Computed values

C$_{14}$H$_{16}$N$_{8}$O$_{4}$Pt [P-1, #2] was studied in r2SCAN, where its r2SCAN-calculated gap in the absence of spin-orbit effects equals 2.39 eV.
Within r2SCAN, LaOs2Si2 [I4/mmm] is found to have an average La Bader charge of 1.61 e, an average Os Bader charge of -1.43 e and an average Si Bader charge of 0.63 e.
Al$_{15}$AuPt$_{4}$La$_{5}$ [I4mm, #107] was studied in r2SCAN, where its plasma frequency ω$_{p}$ equals 3.82 eV, its Fermi velocity v$_{F}$ (rms) equals 5.08 ×10⁵ m/s, its figure of merit ρ$_{0λ}$ equals 18.0 ×10⁻¹⁶ Ω m², its min. plasma freq. equals 2.81 eV, its largest principal plasma frequency equals 4.24 eV and its ρλ product along the best axis equals 15.1 ×10⁻¹⁶ Ω m².
Within r2SCAN, Zn$_{2}$BaF$_{6}$ [P-31m, #162] is found to have an average Ba Bader charge of 1.77 e, an average Zn Bader charge of 1.51 e and an average F Bader charge of -0.80 e.
Nb$_{2}$CaKO$_{6}$F [Imma, #74] was studied in r2SCAN shifted to the HSE06 gap, where its real part of the refractive index for E ∥ a at 589 nm equals 2.13, its refractive index at 589 nm for light polarized along b equals 2.18 and its refractive index for 589 nm light polarised parallel to the c-axis equals 2.15.
Hf$_{5}$Sc$_{3}$ [Pmm2, #25] was studied in r2SCAN, where its μ$_{0M}$ equals 0.016 T and its degree of spin polarisation at the Fermi energy equals -3 %.
Within r2SCAN, PdNiGe$_{2}$ [Pmc2$_{1}$, #26] is found to have a mean interband ε″ (800–2500 nm) of 30.
Cu$_{4}$Ca$_{2}$GeSb$_{3}$ [P-4m2, #115] was studied in r2SCAN, where its L* (CIELAB colour) equals 69, its a* equals 2, its CIELAB yellow-blue coordinate b* equals -6 and its CIELAB chroma C* equals 6.